| formula | case | functional | remark | maximum potential energy along the trajectory relative to the perfect crystal [eV] |
|---|---|---|---|---|
| WSe2 | recoiling W atom, 2H polytype, bonded to 6 Se, 150-atom cell at 0 K, at r2SCAN+rVV10's lattice, kicked about 3° off the line of one of its bonds, away from that neighbour, 42° from pointing at a bonded neighbour, 47° from the c axis, on a line that passes 1.4 Å from the Se atom 3.9 Å ahead, one trajectory after a recoil of 24.8 eV | PBEsol on r2SCAN geometries | not checked against measurements | 18.58 |